| compound | symmetry | case | functional | remark | substitution energy [eV] |
|---|---|---|---|---|---|
| CsK2ScP2O8 | P-3m1 | calcium substituting for potassium (Ca(K)), 1 in 4 | PET-OMat-S (machine-learned potential) | - | 0.13 |
| antifluorite lithia | - | chromium substituting for lithium (Cr(Li)), 1 in 32 | PBEsol | - | 4.34 |
| hafnium trisulfide | P21/m | zinc substituting for sulfur (Zn(S)) (site 2 of 3), 1 in 24 | HSE06+D3(BJ) | - | 1.25 |
| Nb3Si2 | P4/mbm | Ir substituting for Nb (6-fold site), 1 in 18 | PET-OMat-S (machine-learned potential) | - | 1.13 |
| NbTi2Si2C5 | P3m1 | Ga substituting for Si (site 1 of 2), 1 in 8 | PET-MAD-S 1.6 (machine-learned potential) | - | 1.00 |
| beta-B3Si | - | iron substituting for silicon (Fe(Si)) (site 1 of 2), 1 in 8 | HSE06 | - | 2.30 |
| tetragonal SrTiO3 | I4/mcm | Re substituting for Sr, 1 in 8 | PBEsol | - | 10.59 |
| WZnAl2 | I-4m2 | Ta substituting for W, 1 in 9 | LDA | doubtful: it includes the strain energy of another functional's geometry | -0.23 |
| Fe7InN2 | Fm-3m | Ga substituting for In, 1 in 4 | SOGGA | doubtful: it includes the strain energy of another functional's geometry | -0.86 |
| Sr4SnO6 | R-3c | bismuth substituting for tin (Bi(Sn)), 1 in 4 | LDA | doubtful: it includes the strain energy of another functional's geometry | 3.12 |
| Na2MnSiO4 | Pc | Li substituting for Na (site 1 of 2), 1 in 8 | N12 | doubtful: it includes the strain energy of another functional's geometry | -0.29 |
| Ag2HgGeTe4 | I-4 | Cd substituting for Ag (site 1 of 2), 1 in 8 | r²SCAN | - | -0.29 |
| Y7Au2Te2 | Imm2 | silver substituting for gold (Ag(Au)), 1 in 6 | BLYP | doubtful: it includes the strain energy of another functional's geometry | 1.38 |
| kesterite Cu2ZnGeS4 | I-4 | P substituting for Zn, 1 in 5 | HSE06 | - | 4.07 |
| Ba4Ta2O9 | P63/m | Cd substituting for Ta, 1 in 4 | BLYP | doubtful: it includes the strain energy of another functional's geometry | 12.31 |
| TaIr | Pmma | tungsten substituting for tantalum (W(Ta)) (site 1 of 2), 1 in 12 | PBEsol | - | 0.57 |
| bixbyite In2O3 | Ia-3 | Ca substituting for In (site 1 of 2), 1 in 16 | MS0 | doubtful: it includes the strain energy of another functional's geometry | -0.86 |
| La6AgGa | C2/m | Pt substituting for Ag, 1 in 4 | rev-vdW-DF2 | doubtful: it includes the strain energy of another functional's geometry | -1.30 |
| Pd7CuAs2 | I4/mmm | lead substituting for arsenic (Pb(As)), 1 in 6 | MS-B86bl | doubtful: it includes the strain energy of another functional's geometry | 1.34 |
| half-Heusler TiPtGe | - | rhodium substituting for titanium (Rh(Ti)), 1 in 8 | MACE-MPA-0+D3(BJ) (machine-learned potential) | - | 2.58 |
| Mg4Ir2GeSi | P-6m2 | arsenic substituting for germanium (As(Ge)), 1 in 4 | r2SCAN+SOC | - | -0.12 |
| Ca5P8 | C2/m | potassium substituting for calcium (K(Ca)) (site 1 of 3), 1 in 10 | r2SCAN+rVV10 | doubtful: it includes the strain energy of another functional's geometry | 2.89 |
| Cs3SO4F | P-43m | selenium substituting for fluorine (Se(F)), 1 in 4 | HSE06 | doubtful: it includes the strain energy of another functional's geometry | 6.09 |
| ordered ZrBr0.5Cl2.5 | Amm2 | sulfur substituting for bromine (S(Br)), 1 in 4 | MS1 | doubtful: it includes the strain energy of another functional's geometry | -0.11 |